DFT results

Q: What does TPSS give for MnFe2Pd4Pt5 (#25)?
A: The density of states within about 0.4 eV of the Fermi level is 0.839 states/eV per atom, the spin polarisation near the Fermi level is -26.09 % and the largest spin moment on one atom is 3.805 μB.